Simulation summary

[r2SCAN] reduced-density amorphous InGaZnO4 (ρ = 4.75 g cm⁻³), O atom (bonded to 1 In, 1 Ga and 1 Zn; 3.20 Å from the defect) at an O vacancy holding one H (charge -1; as H on metal; the missing O was bonded to 1 Ga and 3 Zn; nearest metals Ga at 1.7 Å, Zn at 1.8 Å, Zn at 2.1 Å, Ga at 3.7 Å and In at 3.7 Å) (remark: not checked against measurements; a learned potential made the glass; it may ionize in a larger cell; metals trap two of the electrons, and in HSE06 such forms are almost never as stable as charge +1; without the cell's charged background, about 0.2 eV higher per unit of positive charge; with the core hole its sign may differ): initial-state contribution to the O 1s binding energy shift from the average over O atoms in the defect-free film = 0.24 eV, initial-state ΔBE(O 1s) vs. the same atom without the defect = 0.09 eV